| Crystal | Space group | Case | Method | Calculated minimum direct band gap [eV] |
|---|---|---|---|---|
| Cu2InAlSe4 | I-4 | -0.75% biaxial strain in the (001) plane | DFT (PBEsol) | 0.256 |